First-principles data

With DFT (PBEsol), we obtain for Al1 La2 Lu1 O6 (P4/mmm) an electron effective mass of 0.59 mₑ.

Calculations on Ba1 Hg1 Pb1 (C2/m) (biaxially strained by +3% in the (001) plane) with DFT (PBEsol) yield a strain energy of 11.77 meV per atom and an avg. in-plane stress (+ = tension) of 1.962 GPa.